{"compound": "Sr₂Ag₂Te", "space_group": "R-3m", "method": "r²SCAN+rVV10", "mass density [g cm⁻³]": 5.61, "formation energy ΔE_cp relative to the most competing phases [meV atom⁻¹]": 71, "atomization energy per atom [eV per atom]": 3.45, "density of states at the Fermi energy [per eV per atom]": 0.29}
{"compound": "LuOCl", "space_group": "R-3m", "method": "rev-vdW-DF2", "mass density [g cm⁻³]": 6.83, "formation energy ΔE_cp relative to the most competing phases [meV atom⁻¹]": -97}
{"compound": "La₃Bi", "space_group": "Pm-3m", "method": "r²SCAN", "mass density [g cm⁻³]": 7.98, "formation energy ΔE_cp relative to the most competing phases [meV atom⁻¹]": 80, "atomization energy per atom [eV per atom]": 4.13, "density of states at the Fermi energy [per eV per atom]": 1.23}
{"compound": "Tl₃SeI", "space_group": "R-3", "method": "r²SCAN+rVV10", "mass density [g cm⁻³]": 7.74, "formation energy ΔE_cp relative to the most competing phases [meV atom⁻¹]": 52, "atomization energy per atom [eV per atom]": 2.75}
{"compound": "ThAlGeSi", "space_group": "Cmcm", "method": "r²SCAN", "mass density [g cm⁻³]": 7.47, "atomization energy per atom [eV per atom]": 4.95, "density of states at the Fermi energy [per eV per atom]": 0.49}
{"compound": "MoZn₉", "space_group": "P-3m1", "method": "r²SCAN", "mass density [g cm⁻³]": 7.98, "formation energy ΔE_cp relative to the most competing phases [meV atom⁻¹]": 36, "atomization energy per atom [eV per atom]": 1.88, "density of states at the Fermi energy [per eV per atom]": 0.23}
{"compound": "Mg₉Sc₂O₉N₂", "space_group": "I4/mmm", "method": "r²SCAN", "mass density [g cm⁻³]": 3.70, "atomization energy per atom [eV per atom]": 5.45}
{"compound": "YAuSi", "space_group": "P63mc", "method": "GGA-PBE", "mass density [g cm⁻³]": 8.37, "formation energy ΔE_cp relative to the most competing phases [meV atom⁻¹]": -71, "atomization energy per atom [eV per atom]": 4.78, "density of states at the Fermi energy [per eV per atom]": 0.45}
{"compound": "LiCdInO3", "space_group": "Imm2", "method": "r²SCAN", "mass density [g cm⁻³]": 6.63, "formation energy ΔE_cp relative to the most competing phases [meV atom⁻¹]": 28, "atomization energy per atom [eV per atom]": 3.95}
{"compound": "YHS", "space_group": "P-6m2", "method": "r²SCAN+D4", "mass density [g cm⁻³]": 4.49, "formation energy ΔE_cp relative to the most competing phases [meV atom⁻¹]": -89}
{"compound": "LiCaAlN₂", "space_group": "P3m1", "method": "r²SCAN", "mass density [g cm⁻³]": 3.05, "formation energy ΔE_cp relative to the most competing phases [meV atom⁻¹]": 104, "atomization energy per atom [eV per atom]": 4.49}
{"compound": "PtI₃", "space_group": "C2/c", "experimental value": "density = 7.414 g/cm³", "method": "r²SCAN+rVV10", "mass density [g cm⁻³]": 7.21, "formation energy ΔE_cp relative to the most competing phases [meV atom⁻¹]": -4, "atomization energy per atom [eV per atom]": 2.80}
{"compound": "IrReAs₂Te₂", "space_group": "P-1", "method": "r²SCAN+rVV10", "mass density [g cm⁻³]": 10.73, "atomization energy per atom [eV per atom]": 4.76}
{"compound": "CsNa₂", "space_group": "Imma", "method": "r²SCAN", "mass density [g cm⁻³]": 1.61, "atomization energy per atom [eV per atom]": 0.92, "density of states at the Fermi energy [per eV per atom]": 0.547}
{"compound": "RbNaTa₂O₆", "space_group": "R3m", "method": "r²SCAN", "mass density [g cm⁻³]": 7.37, "formation energy ΔE_cp relative to the most competing phases [meV atom⁻¹]": 32, "atomization energy per atom [eV per atom]": 6.32}
{"compound": "D023 HfAl₃", "space_group": "I4/mmm", "experimental value": "density = 6.31 g/cm³ (X-ray)", "method": "r²SCAN+rVV10", "mass density [g cm⁻³]": 6.42, "formation energy ΔE_cp relative to the most competing phases [meV atom⁻¹]": -54, "atomization energy per atom [eV per atom]": 4.92, "density of states at the Fermi energy [per eV per atom]": 0.26}